Computed values

La$_{3}$Ni$_{3}$Zn (Cmcm), r2SCAN structure, axes a < b < c; hybrid DFT (HSE06); mean Fermi velocity: 3.89 ×10⁵ m/s
LuNi$_{4}$P$_{2}$ (P4$_{2}$/mnm), r2SCAN structure; r²SCAN with spin–orbit coupling; mean Fermi velocity: 2.54 ×10⁵ m/s
LiYCu$_{2}$P$_{2}$ (P$\bar{3}$m1), r2SCAN structure; DFT (r2SCAN); mean Fermi velocity: 6.29 ×10⁵ m/s
alpha-titanium silicon carbide, r2SCAN structure; hybrid DFT (HSE06); mean Fermi velocity: 6.74 ×10⁵ m/s
SrAlSi (P$\bar{6}$m2), r2SCAN structure; DFT (r2SCAN); mean Fermi velocity: 6.42 ×10⁵ m/s
Li$_{2}$CuAs (P6$_{3}$/mmc), r2SCAN structure; LAK; mean Fermi velocity: 5.31 ×10⁵ m/s
tetragonal tungsten disilicide, r2SCAN structure; LAK; mean Fermi velocity: 8.02 ×10⁵ m/s
BaCu$_{8}$As$_{4}$ (I4/m), r2SCAN structure; DFT (PBEsol); mean Fermi velocity: 4.87 ×10⁵ m/s
Sr3Al2Ge2 (Immm), r2SCAN structure, axes a < b < c; hybrid DFT (HSE06); mean Fermi velocity: 5.45 ×10⁵ m/s
NaZnSb (sodium zinc antimonide) (P4/nmm), r2SCAN structure; DFT (PBEsol) (remark: it has a gap, or nearly one, in some functional, so may be no metal); mean Fermi velocity: 5.37 ×10⁵ m/s
LaZn2Al2 (I4/mmm), r2SCAN structure; DFT (PBEsol); mean Fermi velocity: 7.50 ×10⁵ m/s
Ti2P (P-62m), r2SCAN structure; DFT (r2SCAN); mean Fermi velocity: 2.13 ×10⁵ m/s
CaCo$_{2}$Si$_{2}$ (I4/mmm), r2SCAN structure; hybrid DFT (HSE06); mean Fermi velocity: 7.70 ×10⁵ m/s
Ni$_{5}$Sb$_{2}$ (C2/m), r2SCAN structure, axes b < c < a; hybrid DFT (HSE06); mean Fermi velocity: 5.70 ×10⁵ m/s
Cu3Au-type ScPt$_{3}$, r2SCAN structure; LAK; mean Fermi velocity: 5.17 ×10⁵ m/s
Nb$_{3}$Al$_{2}$N (P4$_{1}$32), r2SCAN structure; DFT (r2SCAN); mean Fermi velocity: 2.66 ×10⁵ m/s